Calculated properties

LaReBeB3 (space group Cmmm), (131) surface by r2SCAN meta-GGA → γ_surf 1.78 J/m2
W₆Ti₄O₂₅ (110) (space group Cmc2₁), on: cation by r2SCAN+U → H₂O adsorption energy at a metal or metalloid cation site -1.30 eV, NH₃ adsorption energy at a metal or metalloid cation site -1.90 eV, adsorption energy difference (H₂O minus NH₃) at a metal or metalloid cation site 0.59 eV
AlAs (space group Pbca) by r2SCAN+rVV10 → density 3.56 g cm⁻³, energy relative to competing phases 82 meV per atom, cohesive energy 3.93 eV per atom [observed: AlAs (zincblende, F-43m): density = 3.76 g/cm³, cohesive energy = 774 kJ/mol (heat of atomization at 298 K, from thermochemical data)]
AmCuO₂ (space group R3̄m) by HSE06 hybrid DFT → computed smallest valence-to-conduction band separation at the same k-point 2.79 eV, computed band gap with SOC 2.21 eV
PtBa₂Se (space group P6₃/mmc) by r2SCAN+rVV10 → computed VBM–CBM gap 1.21 eV
In₂₄GeBi₂₂Te (space group Pmm2) by r2SCAN+rVV10 → density 8.63 g cm⁻³, energy relative to competing phases 31 meV per atom, cohesive energy 2.65 eV per atom, D(E_F) 0.24 per eV per atom
Sr2GeAs4 (space group I-42d) by r2SCAN meta-GGA → volume 27.7 Å3/atom
PaInO₄ (space group P2/c) by r2SCANh → computed smallest valence-to-conduction band separation at the same k-point 4.56 eV, density 8.91 g cm⁻³